When CsGeH3 (R3m, rhombohedral) is calculated with DFT-PBEsol, the volume is 18.3 Å³ per atom.

We ran AM05 on HfGeO4 (Pmn21) and found that its hole mass (harmonic mean over directions) is 1.837 m_e.

We ran DFT-r2SCAN on MnNi3S4 (manganese nickel sulfide) (P-43m, cubic) (-0.75% biaxial strain parallel to (110)) (remark: without LO-TO splitting) and found that its top optical phonon is 437 cm⁻¹.

When CdSc3N (cadmium scandium nitride) (Pm-3m, cubic) is calculated with DFT-r2SCAN, the volume is 17.7 Å³ per atom.

When m-hafnium oxide (ε_[100] = -1.2%, uniaxial) is calculated with DFT-r2SCAN, the longest distance from O to its first shell of neighbours is 2.235 Å and the mean transverse strain is 0.289 %.

We ran rVV10 on Sn2PtWS3Se5 (Pm, monoclinic) and found that its energy of formation is -0.36 eV per atom.

When Ag3PS2Te2 (C2) is calculated with DFT-PBEsol (remark: without LO-TO splitting), the top optical phonon is 477 cm⁻¹.

When Li3TaSe2Te2 (Cmm2) is calculated with HISS, the calculated band gap is 3.10 eV.